{"formula": "NiZn", "sg": "Pmma", "xc": "phonons alone in PBEsol, at 300 K", "electron mean free path at room temperature [nm]": 19.6}
{"formula": "RbAuZn", "sg": "P4/nmm", "xc": "phonons alone in PBEsol, at 300 K", "electron mean free path at room temperature [nm]": 9.8}
{"formula": "CsMg4SnSb2", "sg": "P4/mmm", "xc": "phonons alone in PBEsol, at 300 K", "electron mean free path at room temperature [nm]": 4.8}
{"formula": "ScCu2Al", "sg": "Fm-3m", "xc": "phonons alone in PBEsol, at 300 K", "electron mean free path at room temperature [nm]": 9.5}
{"formula": "LiLaSn2", "sg": "Cmcm", "xc": "phonons alone in PBEsol, at 300 K", "electron mean free path at room temperature [nm]": 7.7}
{"formula": "CaRhIr", "sg": "Imma", "xc": "phonons alone in PBEsol, at 300 K", "electron mean free path at room temperature [nm]": 2.6}
{"formula": "Ta4NiGe", "sg": "I422", "xc": "phonons alone in PBEsol, at 300 K", "electron mean free path at room temperature [nm]": 3.1}
{"formula": "ZrReSi", "sg": "P-62m", "xc": "phonons alone in PBEsol, at 300 K", "electron mean free path at room temperature [nm]": 9.1}
{"formula": "ordered La3In0.5Ga0.5", "sg": "P4/mmm", "xc": "phonons alone in PBEsol, at 300 K", "electron mean free path at room temperature [nm]": 1.2}
{"formula": "LuPt2Au", "sg": "P4/mmm", "xc": "phonons alone in PBEsol, at 300 K", "electron mean free path at room temperature [nm]": 98.7}
{"formula": "YbNi2P2", "sg": "I4/mmm", "xc": "phonons alone in PBEsol, at 300 K", "electron mean free path at room temperature [nm]": 12.5}
{"formula": "CaLa3Si4", "sg": "Amm2", "xc": "phonons alone in PBEsol, at 300 K", "electron mean free path at room temperature [nm]": 3.5}